Calculated properties

the reaction BH3* → BH2* + H* on Mo(110) precovered with 10.7 O per nm², 1.12 nm² cell
functional: rev-vdW-DF2
remark: the layer has a lower arrangement that the search missed; the barrier may be far too high, as the path may not begin at the reactant's lowest pose; the layer rearranges into a higher form than its reference, and a lower one may exist; the barrier may be too low, as DFT didn't follow the whole path
B-H distance in the transition state (breaking bond): 1.87 Å
magnitude of the transition state's imaginary frequency (rigid slab): 592 cm-1
net Bader charge on the adsorbate in the transition state: -0.64 e
zero-point correction to the forward barrier: -0.07 eV

dissociation of adsorbed BH2Cl into adsorbed BHCl and H on Ru(0001)
functional: rev-vdW-DF2
B-H distance in the transition state (breaking bond): 2.09 Å
magnitude of the transition state's imaginary frequency (rigid slab): 293 cm-1
net Bader charge on the adsorbate in the transition state: -0.30 e
zero-point correction to the forward barrier: -0.09 eV